Simulation summary

At the PBEsol level, a nitrogen dopant on a carbon site (site 2 of 6) in rhombohedral Al4Hf2ZrC6 [R3m] (site fraction 1/24) shows a substitution energy E_sub of -3.40 eV. According to HSE06, a zirconium dopant on a niobium site in cubic TiNbV4 [F-43m] (site fraction 1/4) (remark: doubtful: the cell isn't fully relaxed) has a substitution energy E_sub of 0.55 eV. According to r2SCAN, an indium dopant on a magnesium site in orthorhombic MgVO3 [Cmcm] (site fraction 1/6) has a substitution energy E_sub of 4.56 eV. According to SevenNet-l3i5 (machine-learned potential), a silver dopant on a copper site in cubic ScAuCuGa [F-43m] (site fraction 1/8) has a substitution energy E_sub of -0.05 eV. At the r2SCAN level, a lithium dopant on a copper site (site 3 of 3) in orthorhombic Y2Cu4SnGe3 [C222] (site fraction 1/12) shows a substitution energy E_sub of -0.09 eV. At the PBEsol level, a scandium dopant on an yttrium site (8-fold site) in hexagonal Y5Ge3 [P6_3/mcm] (site fraction 1/20) shows a substitution energy E_sub of 0.01 eV. At the WC level, an aluminum dopant on a cobalt site in monoclinic CaCoGa4 [P2_1/m] (site fraction 1/4) (remark: doubtful: it includes the strain energy of another functional's geometry) shows a substitution energy E_sub of 0.72 eV. At the LDA level, Zn substituting for Al (next to 2 As and 2 P) in Ga3Al4P2As5 [I-4m2] (1 in 8) (remark: doubtful: it includes the strain energy of another functional's geometry) shows a substitution energy E_sub of 1.25 eV. At the r2SCAN+D3(BJ)-ATM level, a gallium dopant on a zinc site in trigonal Sr3Cu2Zn2Sb4 [P-3m1] (site fraction 1/6) shows a substitution energy E_sub of 0.68 eV. According to BEEF-vdW, an antimony dopant on a selenium site in triclinic Hf2TaS4Se2 [P-1] (site fraction 1/8) (remark: doubtful: it includes the strain energy of another functional's geometry) has a substitution energy E_sub of 2.32 eV. According to PBEsol, Ag substituting for Cu in Cu2CdGeTe4 [I-42m] (1 in 8) has a substitution energy E_sub of 0.14 eV. At the r2SCAN level, a boron dopant on a carbon site in rhombohedral Sc2C3N6 [R-3c] (site fraction 1/12) shows a substitution energy E_sub of 0.88 eV. According to SOGGA, a germanium dopant on a boron site (site 2 of 2) in β-CuB4O7 (site fraction 1/16) (remark: doubtful: it includes the strain energy of another functional's geometry) has a substitution energy E_sub of 3.33 eV. At the r2SCAN+SOC level, a magnesium dopant on a copper site in stannite Cu2CdGeSe4 (site fraction 1/8) (remark: doubtful: it includes the strain energy of another functional's geometry) shows a substitution energy E_sub of -1.24 eV. According to r2SCAN, Lu substituting for Y in MgY2Rh4P3 [C222] (1 in 6) has a substitution energy E_sub of 0.25 eV. At the rVV10 level, Cl substituting for At (site 1 of 2) in LaFAt2 [R3m] (1 in 14) shows a substitution energy E_sub of -1.41 eV. According to vdW-DF-cx, a hafnium dopant on a zirconium site (next to 3 Si and 4 Zn) in monoclinic Zr2ZnSi [C2] (site fraction 1/14) (remark: doubtful: it includes the strain energy of another functional's geometry) has a substitution energy E_sub of 0.15 eV. According to rVV10, a gold dopant on a hafnium site in monoclinic HfSe3 [P2_1/m] (site fraction 1/8) has a substitution energy E_sub of 5.01 eV. At the HSE06 level, P substituting for Si (site 5 of 7) in GeSi15 [R3] (1 in 30) (remark: doubtful: it includes the strain energy of another functional's geometry) shows a substitution energy E_sub of 0.05 eV. At the r2SCAN+D4+SOC level, As substituting for P in GaPO2S2 [P1] (1 in 6) (remark: doubtful: it includes the strain energy of another functional's geometry) shows a substitution energy E_sub of 2.44 eV. At the rSCAN level, a tungsten dopant on a manganese site in G-phase MnAl12 (site fraction 1/4) (remark: doubtful: it includes the strain energy of another functional's geometry) shows a substitution energy E_sub of -0.12 eV. According to PBEsol, a zirconium dopant on a tantalum site (site 1 of 2) in rhombohedral TaIr3 [R-3m] (site fraction 1/12) has a substitution energy E_sub of -0.09 eV. According to r2SCAN+D3(BJ), a chlorine dopant on a sulfur site in triclinic InHS [P-1] (site fraction 1/8) has a substitution energy E_sub of 0.76 eV. At the HSE06 level, an arsenic dopant on a germanium site in tetragonal Au3Cu2Ge [P4/mmm] (site fraction 1/4) (remark: doubtful: it relaxed to a cell whose proportions differ from the given one's by over 8%) shows a substitution energy E_sub of 0.09 eV.